| Formula | Space group | Theory | V/N [Å^3/atom] |
|---|---|---|---|
| CaSnS2 | P4/nmm | MACE-MPA-0 (machine-learned potential) | 24 |
| PbZn2CdSSe3 | Pmm2 | HSE06 | 27 |